Computed values

zirconium niobium telluride ZrNbTe$_4$ (space group C2/m) by r2SCAN meta-GGA (remark: the magnetic order is undecided) -> maximum local magnetic moment 0.26 μ_B, magnetization 0.00 T, abs((N_↑ − N_↓)/(N_↑ + N_↓)) at E$_F$ 0.00 %, energy gain of the FM state over the most stable alternative spin configuration -1 meV per magnetic atom